Compound  Symmetry  Functional  Remark  Highest-frequency Γ mode without LO–TO splitting [1/cm]
In2NiAu3Sn3  No. 156  PBEsol  without LO-TO splitting  179